First-principles data

Q: What does optB88-vdW on rev-vdW-DF2 geometries give for an ordered monolayer of the phosphonic acid C6H7O3P (R-PO(OH)2 → RPO3* + H2, R = phenyl) on clean Al(111) (grafting density 4.15 molecules/nm², 2 per simulation cell) (remark: not checked against measurements; noisy by about 0.05 eV)?
A: The work function of the uncoated surface is 4.21 eV.

Q: What does r2SCAN+rVV10 on rev-vdW-DF2 geometries give for an ordered monolayer of the thiol C6H5F9S (R-SH → RS* + ½ H2, R = 1H,1H,2H,2H-perfluorohexyl) on clean Cu(100) (grafting density 2.63 molecules/nm², 1 per simulation cell) (remark: not checked against measurements)?
A: The work function of the uncoated surface is 4.67 eV.

Q: What does optB88-vdW on rev-vdW-DF2 geometries give for an ordered monolayer of the sulfonic acid C8H18O3S (R-SO3H → RSO3* + ½ H2, R = octyl) on clean Au(111) (grafting density 3.92 molecules/nm², 2 per simulation cell) (remark: not checked against measurements; noisy by about 0.05 eV; without the herringbone reconstruction)?
A: The work function of the uncoated surface is 5.51 eV.

Task: estimate the r2SCAN+rVV10 on rev-vdW-DF2 geometries result for an ordered monolayer of the carboxylic acid C19H38O2 (R-COOH → RCOO* + ½ H2, R = octadecyl) on theta-TaN(0001) terminated by Ta (grafting density 4.48 molecules/nm², 1 per simulation cell) (remark: not checked against measurements).
Answer: work function of the uncoated surface 5.25 eV

Q: What does optB88-vdW on rev-vdW-DF2 geometries give for an ordered monolayer of the phosphonic acid C12H11O3P (R-PO(OH)2 → RPO3H* + ½ H2, R = biphenyl-4-yl) on clean Pt(111) (grafting density 3.75 molecules/nm², 1 per simulation cell) (remark: not checked against measurements; noisy by about 0.05 eV)?
A: The work function of the uncoated surface is 6.00 eV.

Q: What does BEEF-vdW on rev-vdW-DF2 geometries give for an ordered monolayer of the carboxylic acid C13H26O2 (R-COOH → RCOO* + ½ H2, R = dodecyl) on bare CoSi2(111), ending in a Si-Co-Si trilayer (5.47 molecules per nm², 2 per cell) (remark: not checked against measurements)?
A: The work function of the uncoated surface is 5.36 eV.

Q: What does BEEF-vdW on rev-vdW-DF2 geometries give for an ordered monolayer of the carboxylic acid C12H22O2 (R-COOH → RCOO* + ½ H2, R = undec-10-enyl) on clean Ta(110) (grafting density 5.21 molecules/nm², 2 per simulation cell) (remark: not checked against measurements)?
A: The work function of the uncoated surface is 5.01 eV.

Task: estimate the optB88-vdW on rev-vdW-DF2 geometries result for an ordered monolayer of the phosphonic acid C4H11O3P (R-PO(OH)2 → RPO3* + H2, R = butyl) on clean Ag(111) (grafting density 3.97 molecules/nm², 2 per simulation cell) (remark: not checked against measurements; noisy by about 0.05 eV).
Answer: work function of the uncoated surface 4.81 eV